| crystal | symmetry | case | functional | result |
|---|---|---|---|---|
| HfTiVSe6 | - | neutral Se vacancy (next to 1 Hf and 2 Ti) in a sheet, 27-atom host supercell, chemical potentials taken from the elemental phases | DFT (r2SCAN) | E_form 1.2 eV |
| Mn2Ga2Si | - | (0001)-cut slab, film thickness ~10 Å, plane indexed on the ordered lattice | vdW-DF-cx | calculated E_gap 0.0 eV |
| (11-20)-oriented Co2Pt2Ni3 surface | R-3m | film thickness 6.5 Å | DFT (r2SCAN) | magnetization M 1.0 Bohr magnetons per atom |
| (11-20)-oriented CaPdSeO6 surface | P312 | film thickness 5.0 Å | DFT (PBEsol) | surface energy γ 1.2 J/m2 |